Calculated properties

PBE gives Mg2InGaAl2O8 (Pm) a density ρ of 4.491 g cm⁻³, a ⟨dNN⟩ of 1.942 Å, an a-axis lattice constant of 5.615 Å, a length of lattice vector b of 3.239 Å, a c lattice constant of 8.637 Å and a conventional-cell β of 102.3 °.
GW (G₀W₀@PBEsol) gives tetragonal Zr3HfO8 (P-4m2, no. 115) (+6.75% shear strain between [001] and [110]) a calculated Eg of 5.8 eV.
PBE gives monoclinic ZnSn5SSe5 (Pm, no. 6) a directional harmonic mean hole mass ⟨1/mh*⟩⁻¹ of 0.656 mₑ.
revPBE gives cubic NbPbCaKO6 (F-43m, no. 216) a conduction-band effective mass of 0.28 mₑ.